Computed values

Compound, Case, Functional, Remark, Arrhenius E_a for molecular desorption at 250 °C [eV], log10 of the rate coefficient for molecular desorption in s⁻¹ at 150 °C, log10 of the rate coefficient for molecular desorption in s⁻¹ at 250 °C, log10 of the rate coefficient for molecular desorption in s⁻¹ at 350 °C, log10 of the rate coefficient for molecular desorption in s⁻¹ at 450 °C
a-SiO2 with a surface OH coverage of 4.1 per nm², "isopropoxodimethylaluminium adsorbed, lateral cell area: 1.45 nm²", transition-state theory on ωB97M-V//r2SCAN+rVV10, not checked against measurements; one patch of a glass that a learned potential made; the reference surface relaxed to a lower form; the slab has a lower form, 1.69, 0.4, 4.2, 6.9, 8.7